formula, space group, theory, lowest optical phonon frequency at Γ (imaginary shown as negative) [cm^-1]
Y₃Sc₂InN₆, "P3m1, no. 156", PET-OMat-S (machine-learned potential), 69.02